compound & symmetry & system & theory & remark & E_surf [J/m^2] \\
\hline
LiZnTi4O8 & F-43m & (310) surface & DFT-r2SCAN & - & 1.13 \\
Ni4Ge3Si(016) surface & No. 11 & non-spin-polarized & r²SCAN+rVV10 & - & 1.84 \\
Ca3Cu4Zn4(100) surface & No. 217 & - & DFT-r2SCAN & - & 1.13 \\
Nd4Cu3Sb8 & P-42m & (113) surface & DFT-r2SCAN & - & 0.82 \\
Fe2Pd7(001) surface & No. 69 & - & DFT-r2SCAN & - & 1.76 \\
Mg4Ir7Si6(111) surface & No. 229 & - & DFT-r2SCAN & - & 1.68 \\
BaAl2Te4(210) surface & No. 125 & - & r²SCAN+rVV10 & - & 0.44 \\
BaSrF4(201) surface & No. 123 & - & DFT-r2SCAN & - & 0.47 \\
Ba3Sr9Bi4Br12(10-1) surface & No. 5 & - & DFT-r2SCAN & perhaps lowered by a distortion & 0.45 \\
Th2Cu3Ag(11-21) surface & No. 191 & - & DFT-r2SCAN & - & 1.31 \\
Ca3Mg5F16(30-1) surface & No. 14 & - & r²SCAN+rVV10 & perhaps lowered by a distortion & 0.83 \\
YTh2N2(0001) surface & No. 164 & - & DFT-r2SCAN & - & 0.94 \\
Tb2CdTe4(111) surface & No. 227 & - & r²SCAN+rVV10 & - & 0.59 \\
In4AsP3(120) surface & No. 31 & - & r²SCAN+rVV10 & - & 0.72 \\
Cr2NbO6 & P42/mnm & (110) surface & DFT-r2SCAN & - & 1.00 \\
RaNbO3 & P63/mmc & (10-12) surface & r²SCAN+rVV10 & may be polar & 1.33 \\
Mg2MnN2(001) surface & No. 12 & - & r²SCAN+rVV10 & - & 1.11 \\
CsAlTaSi2N5(001) surface & No. 8 & - & DFT-r2SCAN & - & 0.06 \\
Sc3GaO6(100) surface & No. 11 & - & r²SCAN+rVV10 & - & 0.93 \\
YGe3(111) surface & No. 63 & - & DFT-r2SCAN & - & 0.98 \\
MoZn4In7Sn4Sb16(112) surface & No. 81 & - & r²SCAN+rVV10 & - & 0.62 \\
AuGa2AlAs2Te2 & P-4m2 & (001) surface & r²SCAN+rVV10 & - & 0.27 \\
KNaLi4Sb2(01-18) surface & No. 166 & - & r²SCAN+rVV10 & - & 0.49 \\
CaSc2ThHfN5 & Cm & (101) surface & DFT-r2SCAN & - & 1.14 \\
Re3MnGa2Al2Si4(001) surface & No. 99 & non-spin-polarized & DFT-r2SCAN & may be polar & 1.90 \\
LaZn3As3(001) surface & No. 12 & - & DFT-r2SCAN & - & 0.21 \\
In2Ga3AlAs6(210) surface & No. 1 & - & r²SCAN+rVV10 & - & 0.72 \\
Ag2Cu2Te3I2(01-11) surface & No. 164 & - & r²SCAN+rVV10 & perhaps lowered by a distortion & 0.15 \\
Mg16Zn16OTe31(100) surface & No. 35 & - & DFT-r2SCAN & - & 0.29 \\
Rb3AlO3(001) surface & No. 12 & - & DFT-r2SCAN & - & 0.48 \\
Li3LaAs2(0001) surface & No. 166 & - & DFT-r2SCAN & may be polar & 0.66 \\
V3O(130) surface & No. 11 & - & DFT-r2SCAN & - & 1.56 \\